We ran DFT (r2SCAN) on Ti4Cu8Zn3Al [Pm-3m] and found that its bulk modulus K is 148 GPa.

When PtY [Cmcm] is calculated with DFT (r2SCAN), the bulk modulus K is 110 GPa.

We ran DFT (r2SCAN) on chromium(III) sulfide [R-3c] and found that its bulk modulus K is 106 GPa.

We ran DFT (r2SCAN) on IrTaSi [Pnma] and found that its bulk modulus K is 279 GPa.

When ZnPt3Ni8 [P4/mmm] is calculated with DFT (PBEsol), the bulk modulus K is 228 GPa.

When Hg2AuIrRh2Y2 [Pmmm] is calculated with r2SCAN+rVV10, the bulk modulus K is 143 GPa.

We ran r2SCAN+rVV10 on InCdMgAgTe4 [I-4] and found that its bulk modulus K is 42 GPa.

We ran DFT (r2SCAN) on TcCuN2 [P-6m2] and found that its bulk modulus K is 256 GPa.

We ran r2SCAN+rVV10 on Bi3RhCo2 [P63/mcm] and found that its bulk modulus K is 94 GPa.

We ran DFT (r2SCAN) on BaTiN2 [P4/nmm] and found that its bulk modulus K is 111 GPa.

We ran r2SCAN+U+rVV10 on FeTl3I5 [Pmma] and found that its bulk modulus K is 19 GPa.

When BaCsSi2NH6F22 [P1] is calculated with DFT (r2SCAN), the bulk modulus K is 16 GPa.

When Zn5Ni8Hf3 [Pm-3m] is calculated with DFT (PBEsol), the bulk modulus K is 172 GPa.

When IrTh3H4O4 [Amm2] is calculated with r2SCAN+rVV10, the bulk modulus K is 162 GPa.

We ran DFT (r2SCAN) on Ni3MoTi4 [Cmcm] and found that its bulk modulus K is 166 GPa.

When AuIrHf2Ge2 [P21/m] is calculated with DFT (r2SCAN), the bulk modulus K is 176 GPa.

When Cr2GeB [P63/mmc] is calculated with DFT (r2SCAN), the bulk modulus K is 152 GPa.

We ran DFT (r2SCAN) on Al4NiCo2 [P4/mmm] and found that its bulk modulus K is 138 GPa.

We ran DFT (r2SCAN) on AlBe2PN4 [I-42m] and found that its bulk modulus K is 233 GPa.

We ran DFT (r2SCAN) on MnCo7Al6 [R-3] and found that its bulk modulus K is 191 GPa.

We ran DFT (r2SCAN) on TiMoC2 [R-3m] and found that its bulk modulus K is 308 GPa.

When Zn3Mn4Hf2C3 [C2/c] is calculated with DFT (r2SCAN), the bulk modulus K is 117 GPa.

When Fe3CoSb4 [P2/m] is calculated with DFT (r2SCAN), the bulk modulus K is 82 GPa.

We ran DFT (r2SCAN) on NiCoSe4 [P2/m] and found that its bulk modulus K is 54 GPa.